Calculated properties

[HSE06-D3(BJ)//r2SCAN+rVV10 with a ωB97M-V cluster correction] H-terminated Si(111) (one H per surface Si atom), etch step (*Si)GeH2Cl + H(g) → *Si• + GeH3Cl(g) (H• breaking the last Ge-Si back bond, from the Ge side), simulation box with 1.15 nm² in-plane area (remark: r2SCAN+rVV10 missed its lab check on barriers; for an etchant aimed at that atom, though a free one may go elsewhere; no saddle was found; semilocal DFT tends to lower or remove radicals' barriers): overall energy barrier (largest increase from any state to a subsequent one, including desorption) = 0.29 eV